{"compound": "monoclinic Fr2Mg3H8", "space_group": "C2/m", "method": "r²SCAN", "theoretical band gap Eg [eV]": 2.8}
{"compound": "trigonal CsDyGeBr6", "space_group": "P312", "method": "HSE", "remark": "4f levels left out", "theoretical band gap Eg [eV]": 4.5}